Computed values

formula  symmetry  functional  E_form [eV/atom]
La2ZnIn3  No. 8  SevenNet-0 (machine-learned potential)  -0.5
TaWAl  No. 42  r2SCAN+SOC  -0.1